Simulation summary

At the r2SCAN meta-GGA level, a neutral gold-on-silver antisite in triclinic Au5Ag2 (No. 2) (supercell of 28 atoms) shows a mean outward relaxation of the nearest neighbours around the defect of 0.004 Å and a maximum displacement of a host atom from its unrelaxed position of 0.012 Å. According to PBEsol+DMFT, cubic TiCo4Ni (No. 216) has a maximum dynamically screened moment of a d shell in the paramagnetic state of 0.520 μ_B, a max. instantaneous d moment of 1.617 μ_B and a m*/m_band of 1.931. At the HSE06 hybrid DFT level, hexagonal HNiOCl(11-20) surface (No. 186) (t_film = 5.0 Å) shows an ionisation energy of 7.62 eV. According to HSE03, an atomically thin sheet of orthorhombic YTeBr (No. 59) (2L) has a calculated smallest valence-to-conduction band gap at the same k-point of 2.060 eV. At the r2SCAN meta-GGA level, the (010) surface of In5P2As2Sb (Cm) (6.5 Å film) shows a specific surface energy of 0.61 J m⁻². At the optB88-vdW level, a neutral selenium vacancy (next to 3 Ca, 2 Ge and 1 Sn) in monoclinic Ca2SnGeSe4 (No. 10) (relative to the pure elements, supercell of 32 atoms) shows a formation enthalpy of 3.17 eV. At the HSE06 hybrid DFT level, tetragonal Zr4GaSi (No. 97) shows a DOS within ~0.4 eV of EF of 0.635 states/eV per atom. At the MN15-L level, tetragonal ZnPbS2 (No. 123) shows a DOS within ~0.4 eV of EF of 0.154 states/eV per atom. At the HISS+SOC level, monoclinic strontium tellurate(010) surface (No. 13) (t_film = 12.1 Å) (remark: doubtful: it includes the strain energy of another functional's geometry) shows a specific surface energy of 0.45 J m⁻². At the r2SCAN meta-GGA level, tetragonal Co2AgCu (No. 139) shows a DOS within ~0.4 eV of EF of 0.582 states/eV per atom, a spin polarization near the Fermi level of -54.91 % and a highest spin magnetic moment among all atomic sites of 1.955 μ_B. At the GGA-PBEsol level, a neutral silver-on-magnesium antisite (12-fold site) in hexagonal BaMg6Ag4 (No. 187) (supercell of 33 atoms) shows a DOS within ~0.4 eV of EF of 0.527 states/eV per atom. At the r2SCAN meta-GGA level, a magnesium-for-silver substitution in hexagonal Co2AgAl (No. 187) (1 of 9 replaced) (remark: doubtful: it includes the strain energy of another functional's geometry) shows a substitutional energy of -0.94 eV. According to r²SCAN+SOC, a neutral strontium vacancy in hexagonal SrPdIn (No. 187) (supercell of 36 atoms) has a DOS within ~0.4 eV of EF of 0.589 states/eV per atom. According to HSE06 hybrid DFT, Cl substituting for Se in Pb4SSeTe2 (R-3m) (1 in 4) (remark: doubtful) has a substitutional energy of 0.11 eV. At the AM05 level, In substituting for Ge in α-GeTe (R3m) (1 in 27) shows a calculated width of the largest electronic gap close to EF of 0.205 eV and a calculated ε(lowest unoccupied) − ε(highest occupied) of 0.000 eV. Experimentally, undoped GeTe (R3m) has an optical gap of 0.8 eV (crystalline, approximate absorption edge, probably Burstein-shifted above the true gap). According to DD-RSH-CAM, rhombohedral Ca6MoWO12 (No. 148) has a calculated bandgap of 5.59 eV. At the r2SCAN meta-GGA level, Se substituting for Bi (site 1 of 2) in Rb3KNa2Bi2 (P3m1) (1 in 8) (remark: doubtful) shows a M_tot per cell of 0.234 μ_B and a highest spin magnetic moment among all atomic sites of 0.009 μ_B. According to rVV10, a neutral selenium-on-tellurium antisite (site 2 of 2) in trigonal Pt5S5Se3Te2 (No. 156) (relative to the pure elements, supercell of 45 atoms) has a formation enthalpy of -0.21 eV. At the HISS level, Ta substituting for Sc in ScZrGa4 (Imm2) (12.5% Ta) shows a DOS within ~0.4 eV of EF of 0.262 states/eV per atom. At the PET-MAD-S 1.6 (machine-learned potential) level, a neutral Al vacancy (next to 9 Al, 2 Ca and 1 Rh) in CaRhAl11 (P-1) (26-atom cell, from the pure elements) shows a formation enthalpy of 0.58 eV. At the HSE06 hybrid DFT level, monoclinic Ta2MoWSi2C6 (No. 8) shows an atomic volume of 12.3 A^3/atom. At the GGA-PBEsol level, a hafnium-for-tantalum substitution in hexagonal Ti5Ta (No. 189) (1 of 6 replaced) shows a DOS within ~0.4 eV of EF of 1.399 states/eV per atom. According to GGA-PBEsol, orthorhombic CsRbTlSb(100) surface (No. 44) (t_film = 9.2 Å) has an average distance from each atom to its closest neighbor of 3.288 Å, a distance between the top and bottom atomic planes of the slab of 9.095 Å and a shortest interatomic distance d_min of 2.926 Å. According to WC, tetragonal Cs2NiCl5 (No. 107) has a net magnetic moment μ of 0.12 μ_B/atom. According to GAM, an aluminum-for-lead substitution in tetragonal La2Pd2Pb (No. 127) (1 of 6 replaced) (remark: doubtful: it includes the strain energy of another functional's geometry) has a substitutional energy of 0.77 eV. According to GGA-PBEsol, hexagonal YIrBi (No. 189) has a formation energy from the elements of -0.63 eV/atom. At the r²SCAN+D3(BJ)-ATM level, a neutral oxygen interstitial in trigonal Ti10Si7 (No. 162) (supercell of 34 atoms) shows a DOS within ~0.4 eV of EF of 0.570 states/eV per atom. At the r2SCAN meta-GGA level, monoclinic TaPd3 (No. 11) shows a calculated bandgap of 0.00 eV. According to PET-MAD-S 1.6 (machine-learned potential), monoclinic Hf4NbMoC4N2 (No. 5) has a formation energy from the elements of -1.03 eV/atom. At the GGA-PBEsol level, tetragonal RuRh2(001) surface (No. 139) (t_film = 17.0 Å) shows a DOS within ~0.2 eV of EF of 1.091 states/eV per atom. According to HSE06 hybrid DFT, a neutral vanadium vacancy (next to 6 N) in tetragonal Ti3V2CN4 (No. 107) (relative to the pure elements, supercell of 50 atoms) (remark: doubtful: it includes the strain energy of another functional's geometry) has a formation enthalpy of 1.23 eV. At the HSE06 hybrid DFT level, a neutral nickel-on-tin antisite in orthorhombic Sc5Ni2Sn (No. 69) (relative to the pure elements, supercell of 32 atoms) (remark: doubtful: it includes the strain energy of another functional's geometry) shows a formation enthalpy of 1.27 eV.